First-principles data

formula	space group	system	functional	result
MoSe2	-	atomically thin sheet	PBE0@PBE	valence band maximum below the vacuum level 5.8 eV
ScBi2AlO6	R3	-	MACE-MPA-0 (machine-learned potential)	incompressibility 43 GPa
rutile WO2	P42/mnm	-	PBE	lowest Γ-point phonon frequency excluding acoustic modes (imaginary reported as negative) 142.9 1/cm
Y3AlO6	Cm	(001) plane strained biaxially by +1.2%	PBE	electron effective mass m* 0.45 m₀